r²SCAN+U+rVV10 run on MnO5RhSe (P-1, No. 2) finished: heat of formation = -1.2 eV atom⁻¹
r²SCAN+rVV10 run on Br5Ga3 (Cc, No. 9) finished: heat of formation = -0.8 eV atom⁻¹
r²SCAN+U run on AgCo2O4 (Pmmn, No. 59) finished: average volume per atom = 11 A^3/atom
r2SCAN run on W3Mo4Co (Im-3m) finished: largest atom-resolved magnetic moment = 1.89 Bohr magnetons, μ0M = 0.25 T, unsigned degree of spin polarisation at EF = 26 %, energetic preference for ferromagnetism over the lowest-lying alternative ordering = 35 meV per magnetic atom
vdW-DF3-opt2 run on B4BiN4 (P21/c, No. 14) finished: calculated VBM–CBM gap = 0.0 eV
r²SCAN+U run on HfNi3O5 (P21/c, No. 14) finished: largest atom-resolved magnetic moment = 1.67 Bohr magnetons, μ0M = 0.00 T, energetic preference for ferromagnetism over the lowest-lying alternative ordering = -90 meV per magnetic atom
r2SCAN run on In2La5Ru3 (I213, No. 199) finished: ρ_calc = 7.84 g/cc, E_coh per atom = 4.80 eV atom⁻¹, D(EF) = 0.771 per eV per atom
PBEsol+DMFT at 600 K with U = 6.6 eV and a fixed double counting, paramagnetic run on NiPd3S (R-3c, No. 167), u: 6.6, double counting: fixed, bands: pbesol, kelvin: 600 finished: charge gap of the paramagnetic DMFT solution = 0.0 eV, DMFT mass enhancement = 1.64, γ per formula unit (DMFT) = 18.8 mJ/(mol K²), largest long-lived local moment along one axis in paramagnetic DMFT = 0.40 Bohr magnetons, largest instantaneous local magnetic moment along one axis from DMFT = 1.04 Bohr magnetons
r2SCAN run on Ag4Ca3Si3 (Cm, No. 8) finished: magnetic moment = 0.0 Bohr magnetons per atom
r2SCAN run on LiNb2O4 (Pnnm, No. 58) (remark: the magnetic order is undecided) finished: magnetic moment = 0.0 Bohr magnetons per atom
r²SCAN+rVV10 run on BNO4 (P21) finished: modulus of rigidity (G) = 7 GPa, E = 17 GPa
r²SCAN+rVV10 run on Ga2Te3 (Cc, No. 9) finished: ρ_calc = 5.56 g/cc, E_coh per atom = 3.10 eV atom⁻¹ [experiment: Ga2Te3 (F-43m): cohesive energy = 3.04 eV per atom (heats of formation); Ga2Te3 (zinc blende, F-43m): density = 5.57 g/cm³]